DFT results

scalar-relativistic LDA predicts that the gallium–tin neutral-atom pair in isolation (lowest electronic state found, classical scattering by the repulsive part of the potential, by centre-of-mass energy) (remark: not checked against measurements) has a momentum-transfer cross section (at 100 eV) of 4.42 Å², a momentum-transfer cross section (at 300 eV) of 2.87 Å², a momentum-transfer cross section (at 1000 eV) of 1.59 Å² and a momentum-transfer cross section (at 3000 eV) of 0.837 Å².
LAK on r²SCAN geometries gives an O atom (bonded to 3 Zn; 3.19 Å from the defect) at an O vacancy holding one H (charge -1; as H on metal; the missing O was bonded to 4 Zn; nearest metals Zn at 1.7 Å, Zn at 2.1 Å, Zn at 2.2 Å, Zn at 2.7 Å and Ga at 3.1 Å) in amorphous Ga-Zn-O with Ga:Zn = 1:5 (remark: such values missed their lab check; a learned potential made the glass; it may ionize in a larger cell; metals trap two of the electrons, and in HSE06 such forms are almost never as stable as charge +1) a quadrupole coupling C_Q of ¹⁷O of 4.16 MHz.
HSE06-D3(BJ)//r²SCAN+rVV10 predicts that the reaction SiH2Cl* → SiHCl* + H* (decomposition of an adsorbed fragment; the group's H moves to a surface Si atom that is three or more bonds from its site, and its Si atom bonds to a surface Si atom that is two bonds from its site) at the two atoms of one dimer (Si-SiH2Cl and Si-Cl) on otherwise clean 2×1-reconstructed Si(001) under an in-plane strain of +3.0% (2.51 nm² cell) (remark: not checked against measurements; a bare dimer is flat rather than buckled in some state; on this stretched face a flat dimer may be lower) has a reaction energy of -0.84 eV and a reaction energy (to the product, at the best site found) of -0.79 eV.
HSE06 hybrid DFT gives S on O's site in monoclinic HfO2 (space group P21/c) (on the O site with 3 Hf neighbours at a mean 2.08 Å, net spin 0 μB at charge +4 and 1 μB at charge +3, in a metastable form at charge +3) (remark: it has rearranged away from the named sites; the same atoms are lower as another defect; one charge is never the lowest (negative U); such values missed their lab check) a relaxation energy (charge +4, from the geometry of charge +3) of 2.65 eV, a Huang Rhys factor (charge +4, from the geometry of charge +3) of 43, an effective phonon energy (charge +4, along the +4/+3 configuration coordinate) of 59 meV, a relaxation energy (charge +3, from the geometry of charge +4) of 1.83 eV, a Huang Rhys factor (charge +3, from the geometry of charge +4) of 78 and an effective phonon energy (charge +3, along the +4/+3 configuration coordinate) of 21 meV.